First-principles data

When NaTlS (P4/nmm) is calculated with HSE06, the static dielectric constant is 22.5. When AlVO4 (aluminum vanadate) (I4_1/a) is calculated with r2SCAN, the static dielectric constant is 7.3.